Computed values

At the r²SCAN+rVV10 level, a surface Ru atom (bonded to 6 Al and 4 Ru, and to C and O of the adsorbate; 0.1 Å above the adsorbate-free surface's top heavy atom) beside intact adsorbed HCHO on bare RuAl(110) (coverage 1.00 per nm²) shows a minimum bond distance r_min(Ru–Al) of 2.54 Å, a longest Ru-Al bond distance of 2.72 Å, a shortest Ru–Ru bond length of 2.85 Å, a Ru-Ru bond length (max) of 3.05 Å, a Ru(surface)-C(adsorbate) bond distance of 2.14 Å and a Ru(surface)-O(adsorbate) bond distance of 2.24 Å.